An O atom (bonded to 4 In; 3.44 Å from the defect) at interstitial H (charge -1; as a hydroxyl; nearest metals In at 2.5 Å, In at 2.6 Å, In at 2.8 Å, In at 2.9 Å and In at 3.3 Å) in amorphous form of In2O3 was studied in DFT (r2SCAN) (remark: not checked against measurements; a learned potential made the glass; it may ionize in a larger cell; metals trap two of the electrons, and in HSE06 such forms are almost never as stable as charge +1; without the cell's charged background, about 0.2 eV higher per unit of positive charge; with the core hole its sign may differ), where its O 1s BE shift (initial state only) vs. mean O BE of the defect-free film equals -0.40 eV and its initial-state oxygen 1s core-electron binding energy minus that of the same atom without the defect equals -0.14 eV.
An O atom (bonded to 2 In and 1 Ga; to 1 In, 1 Ga and 1 Zn without the defect; 1.61 Å from the defect) at interstitial H (charge -1; as a hydroxyl; nearest metals Zn at 2.5 Å, Ga at 2.7 Å, Zn at 2.7 Å, In at 2.9 Å and In at 2.9 Å) in amorphous 2:1:3 indium-gallium-zinc oxide was studied in DFT (r2SCAN) (remark: not checked against measurements; a learned potential made the glass; it may ionize in a larger cell; metals trap two of the electrons, and in HSE06 such forms are almost never as stable as charge +1; includes a lasting rearrangement of the glass; without the cell's charged background, about 0.2 eV higher per unit of positive charge; with the core hole its sign may differ), where its O 1s BE shift (initial state only) vs. mean O BE of the defect-free film equals -0.40 eV and its initial-state oxygen 1s core-electron binding energy minus that of the same atom without the defect equals -0.45 eV.
Within DFT (r2SCAN), an O atom (bonded to 2 In and 1 Ga; 2.46 Å from the defect) at interstitial H (charge +1; as a hydroxyl; nearest metals Ga at 2.4 Å, Ga at 2.5 Å, Ga at 3.2 Å, Ga at 3.2 Å and In at 3.5 Å) in amorphous In-Ga-Zn oxide (In:Ga:Zn = 2:3:1) (remark: not checked against measurements; a learned potential made the glass; includes a lasting rearrangement of the glass; without the cell's charged background, about 0.2 eV higher per unit of positive charge; with the core hole its sign may differ) is found to have an O 1s BE shift (initial state only) vs. mean O BE of the defect-free film of -0.32 eV and an initial-state oxygen 1s core-electron binding energy minus that of the same atom without the defect of 0.11 eV.
Within DFT (r2SCAN), an O atom (bonded to 4 In; 2.63 Å from the defect) at interstitial H (charge -1; as a hydroxyl; nearest metals Ga at 2.5 Å, Ga at 2.6 Å, In at 2.7 Å, In at 3.2 Å and Ga at 3.2 Å) in a-InGaO (In:Ga = 1:2) (remark: not checked against measurements; a learned potential made the glass; metals trap two of the electrons, and in HSE06 such forms are almost never as stable as charge +1; without the cell's charged background, about 0.2 eV higher per unit of positive charge; with the core hole its sign may differ) is found to have an O 1s BE shift (initial state only) vs. mean O BE of the defect-free film of -0.17 eV and an initial-state oxygen 1s core-electron binding energy minus that of the same atom without the defect of -0.10 eV.
An O atom (bonded to 1 In and 2 Zn; to 2 In and 2 Zn without the defect; 3.64 Å from the defect) at an O vacancy holding one H (charge -1; as H on metal; the missing O was bonded to 3 In and 1 Zn; nearest metals Zn at 1.7 Å, In at 1.9 Å, In at 2.7 Å, Zn at 3.1 Å and In at 3.2 Å) in amorphous 5:1:6 indium-gallium-zinc oxide was studied in DFT (r2SCAN) (remark: not checked against measurements; a learned potential made the glass; metals trap two of the electrons, and in HSE06 such forms are almost never as stable as charge +1; without the cell's charged background, about 0.2 eV higher per unit of positive charge; with the core hole its sign may differ), where its O 1s BE shift (initial state only) vs. mean O BE of the defect-free film equals -0.81 eV and its initial-state oxygen 1s core-electron binding energy minus that of the same atom without the defect equals -0.54 eV.
An O atom (bonded to 3 In and 1 Zn; 3.93 Å from the defect) at interstitial H (charge -1; as a hydroxyl; nearest metals Zn at 2.4 Å, In at 2.6 Å, In at 2.7 Å, In at 3.0 Å and In at 3.3 Å) in amorphous In-Ga-Zn oxide (In:Ga:Zn = 4:1:1) was studied in DFT (r2SCAN) (remark: not checked against measurements; a learned potential made the glass; metals trap two of the electrons, and in HSE06 such forms are almost never as stable as charge +1; includes a lasting rearrangement of the glass; without the cell's charged background, about 0.2 eV higher per unit of positive charge; with the core hole its sign may differ), where its O 1s BE shift (initial state only) vs. mean O BE of the defect-free film equals 0.46 eV and its initial-state oxygen 1s core-electron binding energy minus that of the same atom without the defect equals 0.23 eV.
An O atom (bonded to 3 In and 1 Zn; 2.99 Å from the defect) at an O vacancy holding two H (charge 0; as two H on metals; the missing O was bonded to 2 In and 2 Zn; nearest metals Zn at 2.0 Å, In at 2.1 Å, Zn at 2.5 Å, In at 2.7 Å and In at 3.4 Å) in amorphous In-Zn oxide (In:Zn = 1:1) was studied in DFT (r2SCAN) (remark: not checked against measurements; a learned potential made the glass; the structure isn't a minimum in HSE06; with the core hole its sign may differ), where its O 1s BE shift (initial state only) vs. mean O BE of the defect-free film equals 0.08 eV and its initial-state oxygen 1s core-electron binding energy minus that of the same atom without the defect equals -0.26 eV.
An O atom (bonded to 1 In and 3 Zn; 3.91 Å from the defect) at interstitial H (charge -1; as H on metal; nearest metals Zn at 1.7 Å, Zn at 1.7 Å, Zn at 2.1 Å, Zn at 2.6 Å and In at 3.1 Å) in a-InZnO (In:Zn = 1:5) was studied in DFT (r2SCAN) (remark: not checked against measurements; a learned potential made the glass; usually not the lowest form at this charge; without the cell's charged background, about 0.2 eV higher per unit of positive charge; with the core hole its sign may differ), where its O 1s BE shift (initial state only) vs. mean O BE of the defect-free film equals -0.58 eV and its initial-state oxygen 1s core-electron binding energy minus that of the same atom without the defect equals -0.19 eV.
Within DFT (r2SCAN), an O atom (bonded to 2 Ga and 2 Zn; 2.72 Å from the defect) at an O vacancy holding two H (charge 0; as two H on metals; the missing O was bonded to 2 Ga and 1 Zn; nearest metals Ga at 1.7 Å, Ga at 2.0 Å, Zn at 2.4 Å, Zn at 3.0 Å and Zn at 3.3 Å) in amorphous Ga-Zn oxide (Ga:Zn = 1:1) (remark: not checked against measurements; a learned potential made the glass; with the core hole its sign may differ) is found to have an O 1s BE shift (initial state only) vs. mean O BE of the defect-free film of -0.35 eV and an initial-state oxygen 1s core-electron binding energy minus that of the same atom without the defect of -0.15 eV.
Within DFT (r2SCAN), an O atom (bonded to 2 Ga and 1 Zn; 3.71 Å from the defect) at interstitial H (charge -1; as H on metal; nearest metals Ga at 1.6 Å, Ga at 1.6 Å, Ga at 2.9 Å, Ga at 3.0 Å and Ga at 3.3 Å) in amorphous Ga-Zn oxide (Ga:Zn = 5:1) (remark: not checked against measurements; a learned potential made the glass; usually not the lowest form at this charge; without the cell's charged background, about 0.2 eV higher per unit of positive charge; with the core hole its sign may differ) is found to have an O 1s BE shift (initial state only) vs. mean O BE of the defect-free film of -0.03 eV and an initial-state oxygen 1s core-electron binding energy minus that of the same atom without the defect of 0.06 eV.
Within DFT (r2SCAN), an O atom (bonded to 2 In and 1 Ga; 2.77 Å from the defect) at an O vacancy (charge 0; the missing O was bonded to 3 In and 1 Zn; nearest metals In at 1.8 Å, In at 2.1 Å, Zn at 2.4 Å, In at 2.4 Å and Ga at 2.9 Å) in amorphous 3:1:1 indium-gallium-zinc oxide (remark: not checked against measurements; a learned potential made the glass; with the core hole its sign may differ) is found to have an O 1s BE shift (initial state only) vs. mean O BE of the defect-free film of 0.46 eV and an initial-state oxygen 1s core-electron binding energy minus that of the same atom without the defect of 0.49 eV.
An O atom (bonded to 3 Ga; 2.90 Å from the defect) at an O vacancy (charge 0; the missing O was bonded to 3 Ga; nearest metals Ga at 1.5 Å, Ga at 1.5 Å, Ga at 3.4 Å, Ga at 3.7 Å and Ga at 3.7 Å) in a-InGaO (In:Ga = 1:5) was studied in DFT (r2SCAN) (remark: not checked against measurements; a learned potential made the glass; includes a lasting rearrangement of the glass; with the core hole its sign may differ), where its O 1s BE shift (initial state only) vs. mean O BE of the defect-free film equals -0.02 eV and its initial-state oxygen 1s core-electron binding energy minus that of the same atom without the defect equals -0.39 eV.
An O atom (bonded to 3 In and 1 Ga; 3.21 Å from the defect) at an O vacancy holding one H (charge +1; as H on metal; the missing O was bonded to 3 Ga; nearest metals Ga at 1.7 Å, Ga at 2.0 Å, Ga at 2.3 Å, Ga at 3.3 Å and In at 3.5 Å) in amorphous In-Ga oxide (In:Ga = 1:1) was studied in DFT (r2SCAN) (remark: not checked against measurements; a learned potential made the glass; without the cell's charged background, about 0.2 eV higher per unit of positive charge; with the core hole its sign may differ), where its O 1s BE shift (initial state only) vs. mean O BE of the defect-free film equals 0.65 eV and its initial-state oxygen 1s core-electron binding energy minus that of the same atom without the defect equals 0.02 eV.
An O atom (bonded to 1 Ga and 2 Zn; 2.85 Å from the defect) at interstitial H (charge +1; as a hydroxyl; nearest metals Zn at 2.5 Å, Zn at 2.5 Å, Zn at 2.6 Å, Ga at 3.1 Å and In at 3.6 Å) in amorphous In-Ga-Zn oxide (In:Ga:Zn = 1:3:6) was studied in DFT (r2SCAN) (remark: not checked against measurements; a learned potential made the glass; includes a lasting rearrangement of the glass; without the cell's charged background, about 0.2 eV higher per unit of positive charge; with the core hole its sign may differ), where its O 1s BE shift (initial state only) vs. mean O BE of the defect-free film equals 0.23 eV and its initial-state oxygen 1s core-electron binding energy minus that of the same atom without the defect equals 0.06 eV.
Within DFT (r2SCAN), an O atom (bonded to 3 Ga; 3.61 Å from the defect) at interstitial H (charge -1; as H on metal; nearest metals Ga at 1.5 Å, Ga at 3.3 Å, Zn at 3.3 Å, Ga at 3.3 Å and Ga at 3.4 Å) in a-GaZnO (Ga:Zn = 2:1) (remark: not checked against measurements; a learned potential made the glass; usually not the lowest form at this charge; includes a lasting rearrangement of the glass; without the cell's charged background, about 0.2 eV higher per unit of positive charge; with the core hole its sign may differ) is found to have an O 1s BE shift (initial state only) vs. mean O BE of the defect-free film of 0.50 eV and an initial-state oxygen 1s core-electron binding energy minus that of the same atom without the defect of 0.11 eV.
Within DFT (r2SCAN), an O atom (bonded to 1 Ga and 3 Zn; 2.48 Å from the defect) at an O vacancy (charge 0; the missing O was bonded to 1 Ga and 2 Zn; nearest metals Zn at 1.3 Å, Ga at 1.6 Å, Zn at 2.2 Å, Zn at 3.4 Å and Ga at 3.4 Å) in amorphous Ga-Zn oxide (Ga:Zn = 1:2) (remark: not checked against measurements; a learned potential made the glass; with the core hole its sign may differ) is found to have an O 1s BE shift (initial state only) vs. mean O BE of the defect-free film of 0.09 eV and an initial-state oxygen 1s core-electron binding energy minus that of the same atom without the defect of 0.43 eV.